Compound & Symmetry & Case & Functional & Remark & Result \\
\hline
OH-covered a-InGaZnO4 with 6.9 OH nm⁻² & - & reaction O-SiH2I* + H2O → O-SiH2(OH)* + HI (co-reactant's ligand exchange; following O-H* + SiH2I2 → O-SiH2I* + HI; the grafted Si is bonded to one O of the surface), surface cell area 1.16 nm² & r2SCAN+rVV10 & not checked against measurements; one patch of a glass that a learned potential made & E_ads of the unreacted molecule (negative = bound) -1.04 eV; reaction energy from separated reactants to separated products -0.01 eV; E_rxn at the most stable site found (separated products vs. separated reactants) -0.38 eV; energy change from separated reactants to products still adsorbed on the surface -0.55 eV; desorption energy of the gaseous product 0.54 eV \\
asymmetric 27.8° grain boundary (2 -8 7)/(-10 4 1) (Σ13) in CsCl-type RuAl & - & - & r²SCAN & a lower structure may exist & excess volume per unit area 0.34 angstrom; minimum Al–Al separation 2.47 angstrom; d_min(Al-Ru) 2.37 angstrom; minimum Ru–Ru separation 2.49 angstrom \\
β-Si3N4 (0001) surface without adsorbates & - & P atom (bonded to 3 H, and to Si of the surface) of intact adsorbed PH3, coverage 0.67 × 10¹⁴ cm⁻² & r2SCAN ΔSCF on r2SCAN+rVV10 geometries & not checked against measurements; the surface is metastable, as it has a lower form; at best metastable, as a reacted form is lower & ΔBE(P 2p3/2) vs. gas-phase PH3 (reference P bonded to 3 H) 0.54 eV; initial-state contribution to the P 2p3/2 core-level shift relative to P bonded to 3 H in gas-phase PH3 2.47 eV; final-state term of ΔBE(P 2p3/2) vs. gas-phase PH3 (reference P bonded to 3 H) -1.93 eV \\
amorphous SiO2 film surface with an areal OH density of 4.1/nm² & - & bis(ethylcyclopentadienyl)ruthenium adsorbed on a full inhibitor layer of benzotriazole (bound by benzotriazole + OH* → C6H4N3* + H2O; 2.1 per nm²), less one molecule per cell,, 1.45 nm² surface unit cell & optB88-vdW//r2SCAN+rVV10 & not checked against measurements; a better pose may have been missed; one patch of a glass that a learned potential made; the reference layer relaxed to a lower form; the slab has a lower form & adsorption energy of the intact molecule, negative when bound -1.16 eV \\
diamond cubic Si & Fd-3m & interstitial Sc, in its lowest form at each charge & HSE & - & lowest of the three principal elastic dipole components, charge +2, Fermi level pinned to the VBM (positive = lattice dilation) 9.4 eV; P_2 (principal elastic dipole components ordered P_1 ≤ P_2 ≤ P_3, positive = expansive), q = +2, E_F = E_VBM 10.0 eV; P_max(q = +2, E_F = E_VBM), largest eigenvalue of the elastic dipole tensor (positive = expansion) 10.0 eV \\
gas-phase reaction AsH3 → AsH + H2 & - & - & ωB97M-V//PBE0-D3(BJ) & not checked against measurements & reaction enthalpy ΔH_r at T = 298 K 164.4 kJ/mol; ΔG (298 K, 1 bar) 130 kJ/mol; ΔG (500 K, 1 bar) 106 kJ/mol; ΔG (700 K, 1 bar) 81 kJ/mol \\
bixbyite In2O3 & Ia-3 & Cu on In's site, S6-symmetric In site, charge +2, no free-carrier scattering, 1e20 defects/cm³, 300 K, relaxation-time approximation & HSE06 (partly with r2SCAN force constants) + T-matrix and Boltzmann transport & the same calculation in r2SCAN missed its lab check on dopants that give free carriers; the defect's scattering is probably a little low & frequency up to which the spectral thermal conductivity integrates to 50% of κ_lat 1.5 THz; cutoff phonon mean free path for 50% accumulation of κ_lat 120 nm \\
gas-phase reaction H2O + cyclo[NHSiH2NHSiH2] → NH2SiH2NHSiH2OH & - & second reactant: a molecular model of a silazane ring of two Si; surface modeled: silicon nitride & CCSD(T)//ωB97X-D3(BJ) & not checked against measurements; a structure keeps a stray imaginary mode & enthalpy change of the reaction at 298 K -133.7 kJ/mol \\
Ru(0001) with 6.0 Cl per nm² on its terrace & - & etch step *RuOCl + *Cl → RuOCl2(g) (the Ru is an adatom, and takes Cl from the terrace), 1.01 nm² cell & r2SCAN+rVV10 & not checked against measurements; the open-shell product is less sure & ΔE_rxn (to separated products) 4.29 eV; product desorption energy 4.29 eV \\
rutile TiO2 with 2 Ga_Ti and 1 V_O per 8-f.u. cell & - & most stable configuration found, (110)-oriented film coherently strained on MoO2, P1 symmetry, ideal rutile axes with a ≤ b & GGA-PBEsol & not checked against measurements; for one orientation of the dopants; undoped rutile TiO2 comes out much too soft; includes local shifts around the defects & mean polar displacement Δ_Ti along a 0.012 angstrom; mean polar off-centring of titanium along the b axis 0.050 angstrom; mean Ti polar displacement ⟨u_c⟩ 0.061 angstrom \\
Ruddlesden-Popper phase Sr5Ti4O13 & - & (001) film clamped to the lattice of SrRuO3, space group Ccc2 & HSE06 on r2SCAN+rVV10 geometries & not checked against measurements; its symmetry isn't settled & calculated E_g 3.35 eV \\
gas-phase reaction Si(CH3)2(N(CH3)2)2 + Si(OH)(CH3)(OSiH3)2 → Si(CH3)(OSiH3)2(OSi(CH3)2(N(CH3)2)) + HN(CH3)2 & - & second reactant: a molecular model of a silanol beside a methyl; surface modeled: a low-k organosilicate & transition-state theory with Eckart tunneling on ωB97M-V//ωB97X-D3(BJ) & not checked against measurements; part of the path wasn't followed, so the barrier may be higher & log10 of the per-collision reaction probability at 100 °C in the high-pressure limit -12.5; log10 of the per-collision reaction probability at 200 °C in the high-pressure limit -11.7; log10 of the per-collision reaction probability at 300 °C in the high-pressure limit -11.1; log10 of the per-collision reaction probability at 400 °C in the high-pressure limit -10.7 \\